Computed values

4H-silicon carbide, Fe interstitial, 4H polytype, charge -1, spin 1/2, about C1 symmetry, nucleus: C with 4 Si at 1.78 to 1.94 Å and 1 Fe at 2.02 Å, 2.02 Å from the atom with the most spin by DFT-HSE06 -> isotropic HFCC for ¹³C -8.75 MHz, dipolar ¹³C hyperfine coupling constant T (A∥ = a<sub>iso</sub> + 2T) 1.85 MHz, net unpaired spin inside the atomic Voronoi polyhedron -0.010 electrons, local s-channel spin population (PAW-sphere projection) -0.001 electrons, net p-electron spin within the atom's projector augmented-wave sphere -0.003 electrons